First-principles data

1. palladium silver sulfide PdAg₂S (Cmcm): DFT-r2SCAN mass per unit volume 8.46 g/cm³, cohesive energy 3.39 eV per atom, electronic density of states at the Fermi level N(E_F) 0.102 per eV per atom
2. Cs2ZnHfS4 (C2/c): r2SCAN+rVV10 calculated VBM–CBM gap 2.59 eV
3. platinum rhodium selenide Pt₃Rh₄Se₁₃ (P3̄): r2SCAN+rVV10 mass per unit volume 8.36 g/cm³, energy above the convex hull of competing phases 29 meV atom⁻¹, cohesive energy 4.30 eV per atom, electronic density of states at the Fermi level N(E_F) 0.30 per eV per atom
4. ruthenium boride Ru₃B₂ (P6̄2m), (112̄1) facet: DFT-r2SCAN specific surface energy 2.86 J/m^2
5. Li₃Cu(C₅H₄O₃N₂)(C₆H₄O₃N)₂(C₇H₄O₃)·4H₂O (P1): r2SCAN+D4 (remark: the magnetic order is undecided) maximum magnetic moment on an individual atom 0.21 Bohr magnetons, μ_0M_s 0.00 T, magnetic energy difference ΔE = E_other − E_FM (lowest-energy other order) 0.0 meV per magnetic atom
6. K₂Pt₂In intermetallic (C2/c): r2SCAN+rVV10 ΔE_f -0.29 eV per atom
7. Zr₂Sn intermetallic (P6̄2m), (101̄2) facet: DFT-r2SCAN work function φ 3.93 eV
8. SrRuSb (P4/nmm): r2SCAN+rVV10 bulk modulus B_0 65 GPa
9. CsLuSc2Zr2N6 (P-3m1): DFT-r2SCAN V/N 18.4 Å3/atom
10. Mg4MnTe5 (I-4): r2SCAN+rVV10 (remark: the magnetic order is undecided) net spin moment 0.50 Bohr magnetons per atom
11. Fe₂RhPt₂Al intermetallic (P2/m), (0 0 1) facet, slab: large: RPBE DFT (RPBE) adsorption energy for O* 0.23 eV
12. copper rhenium chloride Cu₂ReCl₆ (R3̄): optB88-vdW maximum magnetic moment on an individual atom 1.61 Bohr magnetons, μ_0M_s 0.00 T, magnetic energy difference ΔE = E_other − E_FM (lowest-energy other order) -41 meV per magnetic atom
13. Cu₁₆Zn₈Si₇PoTe₃₂ (P4̄2m): HSEsol calculated VBM–CBM gap 1.04 eV
14. GeSi₂ (C222₁): r2SCAN+rVV10 elastic shear modulus 49 GPa, Young's modulus (Y) 121 GPa
15. Ca11CdW2O12F12 (P1): r2SCAN+rVV10 V/N 13.4 Å3/atom
16. ordered Zr₁.₅Ti₁.₅W₂Se₃S₇ (P3): r2SCAN+rVV10 mass per unit volume 5.37 g/cm³, energy above the convex hull of competing phases 52 meV atom⁻¹, cohesive energy 5.43 eV per atom, electronic density of states at the Fermi level N(E_F) 0.04 per eV per atom